First-principles data

formula; symmetry; system; method; density of states N(E) averaged over approximately EF ± 0.4 eV [states/eV per atom]; spin polarization near EF [%]; total spin moment ms of the cell [μ_B]; highest spin moment of any atom [μ_B]
trigonal LaIrSbO₆; #149; V_O×, 27 atoms per supercell; r2SCAN+D3(BJ); 0.250; -59.70; 3; 0.567